Within r2SCAN, AuNi$_{4}$Sc (space group F-43m) (remark: metallic, and in good metals electrons carry most of the heat) is found to have a B/G of 2.09, a v$_{l}$ of 5.35 km/s, a transverse sound velocity of 2.89 km/s, an average elastic wave velocity v$_{m}$ of 3.23 km/s, a Θ$_{D}$ of 409 K and a minimal lattice thermal conductivity (k$_{min}$) of 1.1 W m⁻¹ K⁻¹.
Within r2SCAN, CrNiS$_{4}$Ti (space group Imma) is found to have a Ni 3d electron count per atom (filled states) of 8.7, a Ni 3d-band center vs. E$_{F}$ (occupied states) of -2.10 eV, a Cr 3d electron count per atom (filled states) of 4.7, a Cr 3d-band center vs. E$_{F}$ (occupied states) of -2.85 eV, a Ti 3d electron count per atom (filled states) of 2.6 and a Ti 3d-band center vs. E$_{F}$ (occupied states) of -3.42 eV.